Crystal, System, Method, Remark, Overall ΔE per removed atom [eV]
am-HfO2 with 6.7 F per nm² of surface, "reaction Hf* + 4 F* + 4 H2(g) → Hf vacancy + HfH4(g) + 4 HF(g) at a top Hf atom (originally bonded to 5 F and 1 O), A = 1.19 nm² per surface cell", r2SCAN+rVV10, "this method missed its lab check on which materials etch; one patch of a glass that a learned potential made; the surface is metastable, as it has a lower form", 13.94
(11-20)-oriented α-AlF3, "reaction Al* + 3 F* + 2 H(Me2amd)(g) → Al vacancy + AlF(Me2amd)2(g) + 2 HF(g) (Me2amd = N,N'-dimethylacetamidinate) at a top Al atom (originally bonded to 5 F), A = 1.39 nm² per surface cell", HSE06-D3(BJ)//r2SCAN+rVV10, r2SCAN+rVV10 missed its lab check on which materials etch, 3.98
clean α-Al2O3(0001), "reaction Al* + 3 HCl(g) + TMEDA(g) → Al vacancy holding 3 H + AlCl3(TMEDA)(g) (TMEDA = tetramethylethylenediamine) at a top Al atom (originally bonded to 3 O), A = 1.37 nm² per surface cell", rev-vdW-DF2//r2SCAN+rVV10, not checked against measurements, -2.91
HfF4(100) slab, "reaction Hf* + 4 F* + 4 HNMe2(g) → Hf vacancy + Hf(NMe2)4(g) + 4 HF(g) at a top Hf atom (originally bonded to 6 F), A = 1.52 nm² per surface cell", ωB97M-V//r2SCAN+rVV10, r2SCAN+rVV10 missed its lab check on which materials etch, 8.40
HfF4(100) with one added HfF4 unit, "reaction Hf* + 4 F* + SiCl4(g) → HfF3Cl(g) + SiFCl3(g) at the added Hf atom (originally bonded to 6 F), A = 1.52 nm² per surface cell", r2SCAN+rVV10, this method missed its lab check on which materials etch, 1.75